Within HSE06, the Ru_{Sb} defect in stibnite Sb₂S₃ (4c site, 5-fold coordinated by sulfur, average site–S distance 2.70 Å) (remark: this charge state isn't settled) is found to have a nearest-neighbor Ru-S distance (charge state +2) of 2.15 Å, a distance of the Ru atom from the lattice site, charge +2 of 0.51 Å, a nearest-neighbor Ru-S distance (charge state +1) of 2.20 Å, a distance of the Ru atom from the lattice site, charge +1 of 0.40 Å, a nearest-neighbor Ru-S distance (charge state 0) of 2.26 Å and a distance of the Ru atom from the lattice site, charge 0 of 0.32 Å.